* In$_{4}$Ga$_{3}$As$_{3}$Sb$_{4}$ (P1), Cd$_\text{In}$ (site 1 of 4), on 1 of 8 sublattice sites: BEEF-vdW (remark: doubtful: it includes the strain energy of another functional's geometry) substitution energy 0.41 eV